Calculated properties

With DFT (PBEsol), we obtain for Ti6Ga2C in Fm-3m, no. 225 a mean density of states in a window of roughly ±0.2 eV centred on EF of 1.233 states/eV per atom, a spin polarization near the Fermi level of -23.39 % and a largest atomic spin magnetic moment of 0.222 μ_B.
Calculations on RhNiP in P4/nmm with DFT (r2SCAN) yield a mean density of states in a window of roughly ±0.2 eV centred on EF of 0.123 states/eV per atom, a Hill shear modulus of 89.15 GPa, a Young's modulus E in the Hill approximation of 237.8 GPa, a c11 of 313.5 GPa, a c12 of 177.2 GPa and a c13 of 186.2 GPa.